First-principles data

crystal, system, theory, remark, lowest-formation-energy charge state with the Fermi level at the valence band edge of amorphous InGaZnO4 [e], q at EF = E_CBM of amorphous InGaZnO4 [e]
Cu interstitial near the amorphous SiO2/amorphous InGaZnO4 interface, "on the a-InGaZnO4 side, 0.2 Å from interface 2, bonds to O: 4 at charge +3, 2 at charge +1", HISS, one site in one model; shallow levels aren't counted, 2, 1